Within r2SCAN on r2SCAN+rVV10 geometries, a Br atom (bonded to Hf, and to 3 Mo of the surface; one of 2 alike) of intact adsorbed HfBr4 on pristine Mo(110) (surface concentration Γ = 0.89 nm⁻²) (remark: partly dissociated, with a bond stretched by over 18%) is found to have a net Bader charge of the bromine atom in the ground state of -0.60 e, a q_Bader(Br) with the core hole (hole charge included) of -0.10 e and an increase in the adsorbate's Bader electron population with the core hole (an overestimate of the charge transfer) of 0.62.